Si(100)-(2×1), with one Cl on each dimer atom, etch step (*Si)2(*SiCl)SnCl + HCl(g) → (*Si)2SnCl2 + *SiHCl (HCl breaking the Sn-Si dimer bond; Sn in place of the reacting Si atom), 1.18 nm² cell; RPBE//r²SCAN+rVV10 (remark: not checked against measurements); adsorption energy of the pre-reaction complex (negative if exothermic): 0.02 eV; relative energy of the product (separated reactants = 0): 1.02 eV
a-InGaO (In:Ga = 1:1), O atom (bonded to 1 In and 2 Ga; 3.18 Å from the defect) at an O vacancy holding one H (charge -1; as H on metal; the missing O was bonded to 1 In and 2 Ga; nearest metals Ga at 1.9 Å, Ga at 2.1 Å, In at 2.2 Å, In at 3.5 Å and Ga at 3.7 Å); HSE06 on r²SCAN geometries (remark: such values missed their lab check; a learned potential made the glass; metals trap two of the electrons, and in HSE06 such forms are almost never as stable as charge +1); oxygen-17 quadrupolar coupling C_Q: 4.76 MHz
wurtzite AlN, O_i center, charge -1, spin 1/2, about Cs symmetry, nucleus: Al with 4 N at 1.91 to 1.96 Å and 1 O at 1.95 Å, 1.91 Å from the atom with the most spin, mean of 2 alike; DD-PBE0 on HSE06 geometries (remark: this charge is never the stable one); ²⁷Al C_Q: -5.46 MHz; spin density integrated over the atom's Voronoi cell: -0.002 electrons
Ir (Fm-3m), freestanding 1.16-nm-thick (100)-oriented thin film, 6 atomic layers thick, top surface covered by an ordered nitrogen overlayer at 6.7 atoms nm⁻², T = 300 K, current ∥ [011]; PBEsol + non-self-consistent spin-orbit coupling on rescaled r²SCAN geometries (remark: not checked against measurements); Sharvin conductance per unit width with E_F shifted by -0.2 eV: 17.1 G₀/nm; Sharvin conductance per unit width with E_F shifted by -0.1 eV: 16.2 G₀/nm; Sharvin conductance per unit width with E_F shifted by +0.1 eV: 16.6 G₀/nm; Sharvin conductance per unit width with E_F shifted by +0.2 eV: 15.9 G₀/nm
NiI2(a) → NiI(a) + I(a) on NiAl(110)-Al/Ni; harmonic transition-state theory on r²SCAN+rVV10//rev-vdW-DF2 (remark: the same calculation in rev-vdW-DF2 missed its lab check on barriers); log10 of the forward rate coefficient in s⁻¹ at 200 °C: 8.0; log10 of the forward rate coefficient in s⁻¹ at 300 °C: 8.8; log10 of the forward rate coefficient in s⁻¹ at 400 °C: 9.4; log10(k_rev/s⁻¹) at 300 °C, per site at unit coverages: 10.7
gaseous WOI⁻, triplet, anion of: iodooxotungsten; ωB97X-D3(BJ) (remark: a ground state's spin is unsure); harmonic vibrational frequency of mode 1 of 3 (ascending order): 62 cm^-1; harmonic vibrational frequency of mode 2 of 3 (ascending order): 170 cm^-1; harmonic vibrational frequency of mode 3 of 3 (ascending order): 997 cm^-1
a-InZnO (In:Zn = 1:3), Zn atom (bonded to 4 O at 1.95 to 2.08 Å), pristine structure from quench run 2; r²SCAN with semicore states (remark: such values missed their lab check; a learned potential made the glass); C_Q(⁶⁷Zn): 15.7 MHz
low-density amorphous InGaZnO4 (4.75 g/cm³), O atom (bonded to 2 In and 1 Ga; 3.04 Å from the defect) at an O vacancy (charge 0; the missing O was bonded to 1 In, 1 Ga and 1 Zn; nearest metals Ga at 1.5 Å, In at 1.9 Å, Zn at 2.2 Å, Ga at 3.3 Å and Ga at 3.4 Å); LAK on r²SCAN geometries (remark: such values missed their lab check; a learned potential made the glass); oxygen-17 quadrupolar coupling C_Q: 5.30 MHz
second intermediate in the aqueous cleavage of the Si-O bond of Si(OH)2F-OH by H3PO4, 3 further explicit waters, etchant at 1 mol/L, associative path; at this point: adduct; B3LYP-D4/C-PCM; Si-O bond distance (bond to the leaving group): 1.913 Å
Pd5TlP (P4/mmm), cell and coordinates from the r²SCAN meta-GGA; LAK + Boltzmann transport with a constant mean free path (remark: the same calculation in r2SCAN missed its lab check; the mean Hall coefficient's sign depends on the scattering that is assumed); ordinary low-field Hall coefficient R_H for B ∥ a at 295 K (negative for electrons): -3.91 ×10⁻¹⁰ m³/C; low-field ordinary Hall coeff. (295 K, B ∥ c, n-type negative): 5.44 ×10⁻¹⁰ m³/C; 295 K ordinary Hall coeff. (low field, avg. over directions, − for electrons, + for holes): -0.793 ×10⁻¹⁰ m³/C
electron-impact ion-pair formation from gas-phase CH2NH2 giving NH2CH⁺ and H⁻, parent molecule: aminomethyl radical; CCSD(T)//ωB97X-D3(BJ) (remark: not checked against measurements); thermodynamic threshold energy at 0 K: 10.56 eV
amorphous SiO2 surface with an OH density of 4.1 nm⁻², reaction O-SiH(NMe2)2* + H2O → O-SiH(NMe2)(OH)* + HNMe2 (co-reactant's ligand exchange; following O-H* + SiH(NMe2)3 → O-SiH(NMe2)2* + HNMe2; the grafted Si is bonded to one O of the surface), 1.45 nm² slab cell; transition-state theory on HSE06-D3(BJ)//r²SCAN+rVV10 (remark: r2SCAN+rVV10 missed its lab check on barriers; a higher saddle may lie on the way; one patch of a glass that a learned potential made); lg(k/s⁻¹), adsorbed state → TS, at 300 °C: 8.8; lg(k/s⁻¹), adsorbed state → TS, at 400 °C: 9.5
the gas-phase dissociative electron attachment e⁻ + BH2(OtBu) → BH2⁻ + OtBu; r²SCAN-D4//ωB97X-D3(BJ) (remark: not checked against measurements; a ground state's spin is unsure); thermodynamic threshold energy at 0 K: 5.22 eV
Al3Nb (I4/mmm), niobium-on-aluminum-site plus aluminum monovacancy pair, Al3Ti-type structure; r2SCAN meta-GGA (remark: this method missed its lab check on diffusion in compounds; uses lower magnetic states in which it wasn't relaxed); effective E_f of the defect in stoichiometric material at 300 °C: 3.55 eV
etch reaction of Si(SiH3)(OH)2-SiH3 with HF + HCl (silicon cluster model, Si-Si bond breaking, aqueous), associative mechanism, 3 additional explicit waters, preformed etchant complex at 1 mol/L; r²SCAN-D4/SMD//B3LYP-D4 (remark: this method missed its lab check; the change with temperature is unreliable); lg(k/s⁻¹) per bond from Eyring theory at 80 °C and c(preassociated etchant) = 1 mol/L: -1.6
the reaction Mo(NH2)F5* + H* → Mo(NH2)F4* + HF* on Mo/N-terminated β-Mo2N(001); rev-vdW-DF2; d_TS(Mo-F), breaking bond: 2.24 Å; length of the forming F-H bond in the transition state: 1.20 Å; transition-state imaginary-mode wavenumber with immobile slab atoms, sign dropped: 898 cm^-1; Bader charge on the adsorbate in the transition state (net): -1.29 e; ZPE difference between transition state and initial state: -0.03 eV